Simulation summary

## cubic lutetium iron telluride (LuFeTe₃) (Pm3̄m)
DFT (LDA) results
remark: doubtful
cell volume per atom: 24.7 Å³ per atom

## MgZnO2 (P3m1), +1.5% biaxial strain in the (0001) plane
DFT (LDA) results
lowest ω_opt(Γ) (< 0 if imaginary): 139.8 cm^-1
ε∞ (isotropic average): 3.750

## tetragonal intermetallic ReGa₃ (P4₂/mnm)
PET-OMat-S (machine-learned potential) results
cell volume per atom: 19.0 Å³ per atom

## HfS3, sheet, on the lattice of TiS3
HSEsol results
remark: doubtful: the step to a band edge, which was taken from another method's bands, may not hold here
calculated electronic band gap: 1.05 eV

## trigonal ordered WS₀.₅Se₁.₅ (P3m1), uniaxial strain ∥ [11̄00]: -1.5%
HSE06@PBE results
calculated electronic band gap: 1.23 eV

## rhombohedral aluminum molybdenum carbide (AlMoC₂) (R3̄m), under an applied pressure of 9 GPa
SCAN results
DOS near EF (about ±0.2 eV): 0.357 states/eV per atom
mean Fermi velocity ⟨vF⟩: 5.056 10⁵ m/s

## tetragonal lanthanum iron aluminum oxide (La₃FeAl₂O₉) (P4/mmm)
DFT-PBE results
DOS near EF (about ±0.4 eV): 0.193 states/eV per atom
spin polarization ratio near the Fermi energy: -56.85 %
maximum local spin moment: 1.984 μ_B

## tetragonal GeSc₂Se₂Te₂ (I4̄m2), ε_biax = +2% in the (001) plane
DFT (r2SCAN) results
out-of-plane strain normal to (001): -0.589 %

## delafossite AgAlO₂ (R3̄m)
DFT-PBE results
static dielectric constant: 10.7

## zinc-blende ZnS, ε_biax = -1% in the (111) plane
revPBE results
calculated electronic band gap: 2.37 eV
experiment: unstrained ZnS (zincblende, F-43m): band gap 3.54 eV (300 K, direct)

## rhombohedral indium gallium aluminum nitride (In₅GaAlN₇) (R3m), ε_biax = -1.2% in the (0001) plane
DFT-PBE results
a-axis length: 3.410 Å
c: 60.03 Å
density ρ: 6.335 g/cc
mean nearest-neighbor separation: 2.060 Å
smallest first-neighbour distance of aluminum: 1.874 Å
longest Al bond length in the first coordination shell: 2.041 Å

## cubic manganese aluminum carbide (Mn₃AlC) (Pm3̄m)
SevenNet-0 (machine-learned potential) results
cell volume per atom: 11.0 Å³ per atom